First-principles data

r2SCAN+rVV10 gives BiPrCaBaO<sub>6</sub> (P-1) (remark: 4f moments left out) a total magnetic moment per atom of 0.0 Bohr magnetons per atom.

LDA gives Mn5Si3-type Zr5Si3 (P63/mcm) a total magnetic moment per atom of 0.0 Bohr magnetons per atom.

r2SCAN gives Dy5InGe2 (I4/mcm) (remark: 4f moments left out; the magnetic order is undecided) a total magnetic moment per atom of 0.1 Bohr magnetons per atom.

r2SCAN gives Lu<sub>4</sub>Ba<sub>3</sub>O<sub>9</sub> (R3) a total magnetic moment per atom of 0.0 Bohr magnetons per atom.

r2SCAN+rVV10 gives Al<sub>2</sub>BaSe<sub>4</sub> (Cccm) a total magnetic moment per atom of 0.0 Bohr magnetons per atom.

revTPSS gives Zn<sub>3</sub>Hf<sub>3</sub>N (Fd-3m) a total magnetic moment per atom of 0.0 Bohr magnetons per atom.

r2SCAN gives OsPdAl2 (P4/mmm) a total magnetic moment per atom of 0.0 Bohr magnetons per atom.

r2SCAN predicts that Be<sub>4</sub>Mo (I4/mmm) has a total magnetic moment per atom of 0.0 Bohr magnetons per atom.

r2SCAN predicts that orthorhombic GaNdO<sub>3</sub> (remark: 4f moments left out) has a total magnetic moment per atom of 0.0 Bohr magnetons per atom.

r2SCAN+rVV10 gives Ti<sub>3</sub>Te<sub>4</sub> (C2/m) a total magnetic moment per atom of 0.0 Bohr magnetons per atom.

HSE06 predicts that KZn2(BO3)Cl2 (R32) has a total magnetic moment per atom of 0.0 Bohr magnetons per atom.

r2SCAN+rVV10 predicts that V<sub>3</sub>N<sub>2</sub> (R-3c) has a total magnetic moment per atom of 0.0 Bohr magnetons per atom.

r2SCAN+rVV10 gives Lu3SbO7 (Cmcm) a total magnetic moment per atom of 0.0 Bohr magnetons per atom.

HSE06+D3 gives BiYTe<sub>3</sub> (R3m) a total magnetic moment per atom of 0.0 Bohr magnetons per atom.

HSE06 gives Lu<sub>2</sub>SrO<sub>4</sub> (Pnma) a total magnetic moment per atom of 0.0 Bohr magnetons per atom.

r2SCAN gives Ni<sub>9</sub>TaSb<sub>2</sub> (P4/mmm) (remark: the magnetic order is undecided) a total magnetic moment per atom of 0.0 Bohr magnetons per atom.

r2SCAN predicts that Tl2Sc3Te6 (C2/m) has a total magnetic moment per atom of 0.0 Bohr magnetons per atom.

r2SCAN gives W<sub>15</sub>YC<sub>16</sub> (Fmm2) a total magnetic moment per atom of 0.0 Bohr magnetons per atom.

r2SCAN gives W<sub>2</sub>Ba<sub>3</sub>O<sub>9</sub> (R-3c) a total magnetic moment per atom of 0.0 Bohr magnetons per atom.

r2SCAN+rVV10 gives NbF<sub>4</sub> (I4/mmm) a total magnetic moment per atom of 0.0 Bohr magnetons per atom.

r2SCAN+rVV10 gives K2BaBr6 (P-1) a total magnetic moment per atom of 0.0 Bohr magnetons per atom.

r2SCAN predicts that LuZrRu2 (Fm-3m) has a total magnetic moment per atom of 0.0 Bohr magnetons per atom.

r2SCAN gives Al15Ge16O45(BO3) (P3) a total magnetic moment per atom of 0.0 Bohr magnetons per atom.

r2SCAN gives Co<sub>4</sub>MnVSi<sub>2</sub> (R-3m) a total magnetic moment per atom of 1.0 Bohr magnetons per atom.

r2SCAN predicts that Cu<sub>3</sub>Ti (P4/nmm) has a total magnetic moment per atom of 0.0 Bohr magnetons per atom.

r2SCAN+rVV10 predicts that RuK<sub>2</sub>ONBr<sub>5</sub> (Pnma) has a total magnetic moment per atom of 0.0 Bohr magnetons per atom.

r2SCANh gives Ca7PbPd8Te8O48 (P-3) a total magnetic moment per atom of 0.0 Bohr magnetons per atom.

r2SCAN gives In<sub>2</sub>Hg<sub>3</sub>S<sub>6</sub> (R3) a total magnetic moment per atom of 0.0 Bohr magnetons per atom.

HSE06 predicts that CdMg<sub>2</sub>S<sub>3</sub> (Fdd2) has a total magnetic moment per atom of 0.0 Bohr magnetons per atom.

r2SCAN predicts that InIr<sub>2</sub>La<sub>2</sub> (C2/c) has a total magnetic moment per atom of 0.0 Bohr magnetons per atom.

r2SCAN gives WYSrNaO<sub>6</sub> (P2<sub>1</sub>) a total magnetic moment per atom of 0.0 Bohr magnetons per atom.

HSE06 predicts that FeLiGeO<sub>4</sub> (Imma) has a total magnetic moment per atom of 0.7 Bohr magnetons per atom.